Compound, Symmetry, Case, Method, Remark, Substitution energy [eV]
Nb13Rh3, Amm2, "Pt substituting for Rh (next to 11 Nb and 3 Rh), 1 in 6", r2SCAN+D3(BJ)-ATM, -, -0.40
MgV2O4, I41/amd, "Na substituting for Mg, 1 in 4", r2SCAN, not the ground state, 1.82